{"formula": "a bilayer of MoSSe (Se-Mo-S from the bottom) on MoSSe (S-Mo-Se from the bottom) midway between AbA BcB and AbA CaC stacking", "case": "sites lettered from the bottom, anions in capitals, doped by two symmetric gates, carriers at 300 K, atoms held fixed", "xc": "r²SCAN+rVV10", "remark": "not checked against measurements", "electronic free energy relative to AbA BcB stacking at an electron density of 3×10¹³ cm⁻² [meV per unit cell]": 13.09}
{"formula": "gaseous TeHBr", "xc": "PBE0-D3(BJ)", "Te-H bond distance, center to ligand [Å]": 1.661, "Te-Br bond distance, center to ligand [Å]": 2.485, "intrinsic atomic orbital charge on the central Te [e]": 0.24, "net Bader charge on the Te center [e]": 0.56}
{"formula": "gaseous VOCl", "case": "name: chlorooxovanadium", "xc": "PBE0-D3(BJ)//ωB97X-D3(BJ)", "remark": "the singlet is spin-contaminated, so the true gap is probably about twice this", "electronic energy difference (singlet minus triplet) [eV]": 0.34}
{"formula": "gaseous CuCl(N2)", "xc": "PBE0-D3(BJ)", "Cu-Cl bond distance, center to ligand [Å]": 2.049, "Cu-N bond distance, center to ligand [Å]": 1.804, "intrinsic atomic orbital charge on the central Cu [e]": 0.65, "net Bader charge on the Cu center [e]": 0.66}
{"formula": "thallium monosulfide", "sg": "No. 166", "xc": "PBEsol", "remark": "without dispersion, so weakly bound layers or chains may lie too far apart", "hexagonal lattice constant a [Å]": 3.992, "lattice parameter c (hexagonal setting) [Å]": 20.922}
{"formula": "Cl/Si(111) with one Cl atop every surface Si atom", "case": "recoil ejection of SiCl from the surface, kick 25° from the outward normal at a random open azimuth to the group SiCl as a whole, which has 3 Si-Si bonds to the surface and whose Si lies 2.06 Å below the highest atom, 1.15 nm² cell at 0 K", "xc": "r2SCAN", "mean length of its Si-Si bonds to the surface (before the kick) [Å]": 2.35, "Si-Cl bond length within the group (before the kick) [Å]": 2.06, "group Bader charge q_Bader before recoil [e]": 0.04}
{"formula": "Pca2_1 ZrO₂ (101) slab in vacuum (4 cation layers)", "case": "polar axis c, 1×2 cell, with 1 × (O²⁻ added on the positive face and O²⁻ taken off on the negative face) per 74 Å² cell", "xc": "r²SCAN+rVV10", "remark": "not checked against measurements; it may have no barrier to the lower form; only metastable", "deviation of the cation interplanar spacing d_1,2 from its bulk value (planes indexed from the surface with positive polarization charge) [%]": -9.6, "deviation of the cation interplanar spacing d_2,3 from its bulk value (planes indexed from the surface with positive polarization charge) [%]": 3.3, "deviation of the cation interplanar spacing d_3,4 from its bulk value (planes indexed from the surface with positive polarization charge) [%]": -7.4}
{"formula": "N2 adsorbed on N/Ti-terminated TiN(100)", "xc": "detailed balance with unit sticking on r²SCAN+rVV10//rev-vdW-DF2", "remark": "the same calculation in rev-vdW-DF2 missed its lab check on binding energies", "log₁₀ of the desorption rate coefficient in s⁻¹ at 200 °C": 9.7, "log₁₀ of the desorption rate coefficient in s⁻¹ at 300 °C": 10.6, "log₁₀ of the desorption rate coefficient in s⁻¹ at 400 °C": 11.1}
{"formula": "the gas-phase dissociative ionization e⁻ + MoO(acac)2 → MoO(acac) + acac⁺ (rearranged) + 2 e⁻", "case": "acac: acetylacetonato", "xc": "ωB97M-V//ωB97X-D3(BJ)", "remark": "not checked against measurements; a ground state's spin is unsure", "0 K thermochemical threshold energy [eV]": 12.73}
{"formula": "monoclinic gallium oxide", "case": "diffusion of the B_Ga-V_Ga complex, path: the lowest for long-range travel along one line, charge -3", "xc": "r2SCAN", "remark": "not checked against measurements", "diffusion barrier [eV]": 2.13}
{"formula": "a shorted capacitor of polar (Pca21) Hf0.5Zr0.5O2 (001) between Zr-ended ZrN(111) electrodes", "case": "8 cation planes thick, ordered alloy, rock-salt ZrN strained to fit the film, abrupt single-domain model, polarization counted from cubic fluorite", "xc": "spin-polarized r²SCAN+rVV10 on geometries relaxed without spin", "remark": "the same calculation in HSE06 missed its lab check; the electrode is strained by up to 6.7%; a band edge is near the Fermi level in r2SCAN+rVV10, so carriers may spill into the film", "electron barrier Φ_e at the interface with negative bound polarization charge [eV]": 0.87, "E_C − E_F at the interface that the polarisation points towards [eV]": 0.17, "depth of the valence-band maximum below the electrode Fermi level (P away from the interface) [eV]": 3.71, "hole SBH at the interface on the head side of the polarization vector [eV]": 4.41}
{"formula": "reaction Si3H8* → SiH3SiH2* + SiH3* on Mo/Si-terminated tetragonal MoSi2(110)", "xc": "rev-vdW-DF2", "remark": "this method missed its lab check; an adsorbate has partly split; it probably has a faster way to split", "E_TS − E_IS, with the adsorbed reactant as initial state [eV]": 0.09}
{"formula": "amorphous InGaZnO_x (In/Ga/Zn molar ratio 3/1/2)", "case": "O atom (bonded to 3 In and 1 Zn; 3.90 Å from the defect) at an O vacancy holding two H (charge 0; as two H on metals; the missing O was bonded to 2 In and 1 Ga; nearest metals Ga at 1.8 Å, In at 2.1 Å, In at 2.4 Å, Ga at 3.4 Å and Zn at 3.5 Å)", "xc": "r2SCAN", "remark": "such values missed their lab check; a learned potential made the glass; the sign means little, as η is near 1", "¹⁷O QCC (C_Q) [MHz]": -2.93, "EFG asymmetry parameter η": 0.96}
{"formula": "ZB GaN containing 33.3% indium (cation basis)", "case": "stress-free, one quasi-random Ga32In16N48 cell", "xc": "PBEsol", "remark": "not checked against measurements", "energy relative to the wurtzite-type (B4) structure [meV per formula unit]": 9.1}
{"formula": "[Al(H₃SiO₄)(H₂O)₅]²⁺ in aqueous solution", "case": "octahedral, singlet, ligand bound by 1 O, protonated at O ×3; ligand, in any protonation state: silicate", "xc": "B3LYP-D4/C-PCM with no outer waters", "internuclear distance between the most positively charged H and the O bonded to it [Å]": 0.972, "zero-point energy [kJ mol⁻¹]": 462.2, "co-ordination number of the aluminum centre": 6}
{"formula": "gas-phase dissociative ionization e⁻ + HNEt2 → CH3CH2NHCH2CH2 + H⁺ + 2 e⁻", "case": "parent molecule: diethylamine", "xc": "ωB97M-V//ωB97X-D3(BJ)", "0 K thermochemical threshold energy [eV]": 17.75}